First-principles data

At the PBEsol level, LiAgS (Cmme) shows a bulk modulus B of 43 GPa.